Simulation summary

We ran GGA-PBE on bismuth antimonate (Cmmm) (uniaxially strained by +0.8% along [001]) and found that its lowest zone-center optical phonon frequency (negative if imaginary) is 74.59 cm⁻¹ and its mean high-frequency relative permittivity is 6.489.

When LaTeCl (P4/nmm) (-3.6% uniaxial strain along [110]) is calculated with r²SCAN (remark: doubtful: two programs disagree under PBEsol), the hole eff. mass (directional harmonic avg.) is 0.547 m_0.

We ran MACE-MPA-0 (machine-learned potential) on Zr<sub>2</sub>N<sub>2</sub>O (I4/mmm) (remark: without LO-TO splitting) and found that its top zone-centre optical mode is 686 cm⁻¹.

We ran SevenNet-0 (machine-learned potential) on YScLa<sub>2</sub>O<sub>6</sub> (P-3m1) and found that its second-order elastic constant C<sub>44</sub> is 17.46 GPa, its isotropic Poisson ratio (VRH) is 0.417, its longitudinal wave velocity of the polycrystalline aggregate is 5.080 km s⁻¹, its isotropic aggregate V<sub>S</sub> is 1.920 km s⁻¹ and its Θ<sub>D</sub> (elastic) is 254.7 K.

We ran PET-MAD-S 1.6 (machine-learned potential) on NbMo<sub>3</sub>As<sub>4</sub> (Pm) (biaxial ε<sub>∥</sub> = -1%, (001) plane) and found that its strain energy E<sub>s</sub> is 1.881 meV per atom and its mean in-plane normal stress in the tension-positive convention is -1.803 GPa.

We ran r²SCAN on NbTiSiGe (Pmmm) (at 2.5 GPa) and found that its density of states N(E) averaged over approximately E<sub>F</sub> ± 0.2 eV is 0.536 states/eV per atom and its average band velocity magnitude at E<sub>F</sub> is 5.023 10⁵ m/s.

When fluorite-type nickel disilicide (pressure: 3 GPa) is calculated with GGA-PBEsol, the lowest zone-center optical phonon frequency (negative if imaginary) is 324.7 cm⁻¹.

When a sheet of hafnium(IV) selenide (uniaxially strained in-plane by +0.8%, normal to a shortest lattice vector) is calculated with MACE-MPA-0 (machine-learned potential), the strain energy E<sub>s</sub> is 0.521 meV per atom and the uniaxial membrane stress (negative in compression) is 0.496 N/m.

We ran GGA-PBE on ordered Sn<sub>0.125</sub>Si<sub>0.375</sub>Ge<sub>0.5</sub> (R3m) (biaxial ε<sub>∥</sub> = -0.75%, (0001) plane) and found that its volume is 23.5 Å³/atom.

We ran PET-MAD-S 1.6 (machine-learned potential) on Ag<sub>2</sub>ZrWO<sub>6</sub> (R-3) (remark: without LO-TO splitting) and found that its top zone-centre optical mode is 869 cm⁻¹.

We ran GGA-PBEsol on SnC<sub>2</sub>O<sub>6</sub> (C2) (shear strain of +0.75% between the [001] and [010] directions) and found that its mean distance to the closest neighbouring atom is 1.446 Å, its shortest O–neighbor distance in the first coordination shell is 1.363 Å and its longest O–X distance (X = first-shell neighbor) is 1.435 Å.

When LiTi<sub>3</sub>Se<sub>6</sub> (P-3m1) (ε<sub>biax</sub> = +2.4% in the (0001) plane, all other strains zero) is calculated with PBE+D3(BJ), the mean distance to the closest neighbouring atom is 2.578 Å, the shortest Ti–neighbor distance in the first coordination shell is 2.551 Å and the longest Ti–X distance (X = first-shell neighbor) is 2.612 Å.